Computed values

DFT-r2SCAN gives V$_2$S$_5$ (#11) (remark: doubtful: it includes the strain energy of another functional's geometry) a formation enthalpy of -0.67 eV atom⁻¹.
r2SCAN+SOC predicts that Sc3BiSbTe (C2/c) (remark: doubtful: it includes the strain energy of another functional's geometry) has a formation enthalpy of -1.11 eV atom⁻¹.
MACE-MPA-0 (machine-learned potential) gives Ga$_6$ScAlO$_{12}$ (#148) a formation enthalpy of -2.29 eV atom⁻¹.
DFT (LDA) gives CsNaS2 (Imm2) a formation enthalpy of -0.89 eV atom⁻¹.
DFT-r2SCAN gives HfNbV$_2$C$_4$ (#10) a formation enthalpy of -0.69 eV atom⁻¹.
DFT-r2SCAN predicts that Ga7P2N3Sb2 (R3m) has a formation enthalpy of -0.05 eV atom⁻¹.
DFT-HSE06 gives ordered Mo$_{0.25}$W$_{0.75}$ (#10) (remark: doubtful: it includes the strain energy of another functional's geometry) a formation enthalpy of 0.01 eV atom⁻¹.
DFT-PBEsol predicts that ordered BaAl$_{1.5}$In$_{0.5}$O$_4$ (#143) has a formation enthalpy of -2.74 eV atom⁻¹.
AM05 predicts that ZrCuGe (P63/mmc) (remark: doubtful: it includes the strain energy of another functional's geometry) has a formation enthalpy of -0.61 eV atom⁻¹.
DFT-PBEsol gives Al$_5$N$_2$PAs$_2$ (#8) a formation enthalpy of -0.63 eV atom⁻¹.
DFT-HSE06 gives YIn$_2$Ga$_2$N$_5$ (#44) a formation enthalpy of -0.40 eV atom⁻¹.
r2SCAN+SOC gives RuPtRhAl$_3$ (#38) a formation enthalpy of -0.77 eV atom⁻¹.
r2SCAN+D3(BJ) gives Li3Ag3In2Al4Se12 (I-4) a formation enthalpy of -0.92 eV atom⁻¹.
DFT-r2SCAN gives CaIn4Sb2 (C2/m) a formation enthalpy of -0.24 eV atom⁻¹.
DFT-r2SCAN predicts that FeRh$_2$In (#225) has a formation enthalpy of -0.36 eV atom⁻¹.
optB88-vdW predicts that Sn$_2$PtS$_3$Te$_3$ (#156) has a formation enthalpy of -0.26 eV atom⁻¹.